{"compound": "O-covered Mo(110) (0.50 ML, threefold sites, 2×1)", "system": "Si atom (bonded to 3 C and Cl) of intact adsorbed SiMe3Cl, θ = 0.89 nm⁻²", "method": "r2SCAN on r2SCAN+rVV10 geometries", "remark": "at best metastable, as a reacted form is lower", "Bader charge of Si (ground state) [e]": 2.78, "Bader charge of Si (with the core hole, counting its charge) [e]": 1.77, "adsorbate's gain of Bader electrons with the core hole (which overstates the charge transfer)": 0.48}
{"compound": "bare Si(100), with buckled dimers (p(2×2))", "system": "surface Si atom (bonded to 3 Si, and to Mo of the adsorbate; 0.3 Å below the adsorbate-free surface's top heavy atom) beside the adsorbed product of the step MoO2Cl2 → MoO2Cl* + Cl*, coverage 0.85 per nm²", "method": "r2SCAN on r2SCAN+rVV10 geometries", "remark": "the product may have lower forms", "Bader charge of Si (ground state) [e]": 0.06}
{"compound": "non-crystalline Si3N4 functionalized with NH2 at 4.3 groups/nm² and NH at 4.3 groups/nm²", "system": "surface Si atom (bonded to 4 N; 3.6 Å below the adsorbate-free surface's top heavy atom) beside intact adsorbed Zr(NMe2)4, θ = 0.86 nm⁻²", "method": "r2SCAN on r2SCAN+rVV10 geometries", "remark": "one small patch, and a learned potential made the glass; the surface is metastable, as it has a lower form; partly dissociated, with a bond stretched by over 18%; a bond of the surface opens", "Bader charge of Si (ground state) [e]": 3.06, "Bader charge of Si (with the core hole, counting its charge) [e]": 2.98}
{"compound": "amorphous SiO2 bearing 4.1 OH groups per square nanometer", "system": "Si atom (in C4H13N2Si; bonded to H and 2 N, and to O of the surface) of the adsorbed product of the step O-H* + SiH(NMe2)3 → O-SiH(NMe2)2* + HNMe2, θ = 0.69 nm⁻²", "method": "r2SCAN on r2SCAN+rVV10 geometries", "remark": "one small patch, and a learned potential made the glass; the surface is metastable, as it has a lower form; the product may have lower forms", "Bader charge of Si (ground state) [e]": 3.00, "Bader charge of Si (with the core hole, counting its charge) [e]": 2.83, "adsorbate's gain of Bader electrons with the core hole (which overstates the charge transfer)": 0.22}
{"compound": "disilicon dinitride oxide (Si2N2O)", "space_group": "Cmc21", "system": "substitutional C on the N site (C_{N}), charge +1, atom: Si with 1 O at 1.61 Å, 2 N at 1.71 to 1.72 Å and 1 C at 1.84 Å, 1.8 Å from the defect", "method": "DFT (r2SCAN)", "Bader charge of Si (ground state) [e]": 3.08}
{"compound": "amorphous Al2O3 bearing 7.2 OH groups per square nanometer", "system": "Si atom (bonded to F and 3 C) of intact adsorbed SiMe3F, θ = 0.90 nm⁻²", "method": "r2SCAN on r2SCAN+rVV10 geometries", "remark": "one small patch, and a learned potential made the glass; the surface is metastable, as it has a lower form", "Bader charge of Si (ground state) [e]": 2.90, "Bader charge of Si (with the core hole, counting its charge) [e]": 2.13, "adsorbate's gain of Bader electrons with the core hole (which overstates the charge transfer)": 0.07}
{"compound": "Ru(0001), with a quarter layer of O in hcp hollows (2×2)", "system": "Si atom (in ClHSi; bonded to H and Cl, and to O and 2 Ru of the surface) of reacted SiH3Cl (split into ClHSi (on O and Ru) and 2 × H (on Ru)), coverage 0.99 per nm²", "method": "r2SCAN on r2SCAN+rVV10 geometries", "remark": "other products may be lower", "Bader charge of Si (ground state) [e]": 2.35, "Bader charge of Si (with the core hole, counting its charge) [e]": 1.66, "adsorbate's gain of Bader electrons with the core hole (which overstates the charge transfer)": 1.17}
{"compound": "4H-carborundum", "system": "F–O complex (F_{C}–O_{i}), 4H polytype, +1 charge state, C site with 4 Si neighbors at 1.89 Å", "method": "DFT (r2SCAN)", "Bader charge of Si (mean over 2 atoms 2.1 Å from the defect's centre, the lower in value of 2 sorts there) [e]": 2.80, "Bader charge of Si (one atom 2.1 Å from the defect's centre, the higher in value of 2 sorts there) [e]": 2.85, "Bader charge of Si (one atom 2.2 Å from the defect's centre) [e]": 2.86, "Bader charge of C (mean over 4 atoms 3.0 Å from the defect's centre) [e]": -2.71, "Bader charge of C (mean over 4 atoms 3.1 Å from the defect's centre) [e]": -2.73, "Bader charge of C (mean over 4 atoms 3.3 Å from the defect's centre) [e]": -2.74}
{"compound": "hafnium mononitride (HfN)", "space_group": "Fm-3m", "system": "vacancy-mediated migration of Si, N-site substitutional–vacancy pair, vacancy also on the N site", "method": "DFT (r2SCAN)", "Bader charge of Si (in the lowest state) [e]": -1.75, "magnetic moment of Si (in the lowest state) [μB]": 0.0, "relaxation volume (in the lowest state) [Å³]": 12.9, "shortest Si-Hf distance (in the lowest state) [Å]": 2.40}
{"compound": "bare CoSi2(111), ending in a Si-Co-Si trilayer", "system": "surface Si atom (bonded to 3 Co and Si, and to N of the adsorbate; 0.1 Å above the adsorbate-free surface's top heavy atom) beside intact adsorbed N2O, coverage 0.91 per nm²", "method": "r2SCAN on r2SCAN+rVV10 geometries", "remark": "at best metastable, as a reacted form is lower", "Bader charge of Si (ground state) [e]": 1.06, "Bader charge of Si (with the core hole, counting its charge) [e]": 0.29}
{"compound": "hydroxylated monoclinic HfO2(001), with 7.6 bridging OH per nm²", "system": "Si atom (in C3H9Si; bonded to 3 C, and to O of the surface) of reacted SiMe3Cl (split into C3H9Si (on O) and Cl (on Hf)), coverage 0.95 per nm²", "method": "r2SCAN on r2SCAN+rVV10 geometries", "remark": "other products may be lower", "Bader charge of Si (ground state) [e]": 2.88, "Bader charge of Si (with the core hole, counting its charge) [e]": 2.09, "adsorbate's gain of Bader electrons with the core hole (which overstates the charge transfer)": 0.26}
{"compound": "zirconium mononitride (ZrN)", "space_group": "Fm-3m", "system": "vacancy-mediated migration of Si, N-site substitutional–vacancy pair, vacancy also on the N site", "method": "DFT (r2SCAN)", "Bader charge of Si (in the lowest state) [e]": -1.68, "magnetic moment of Si (in the lowest state) [μB]": 0.0, "relaxation volume (in the lowest state) [Å³]": 13.7, "shortest Si-Zr distance (in the lowest state) [Å]": 2.41}